First-principles data

Crystal	Space group	Method	Volume per atom [Å³ per atom]
Sc6GeAs2Se3	C2/m	r²SCAN	20.6
K2Mg(CO3)2	R-3m	r²SCAN	12.0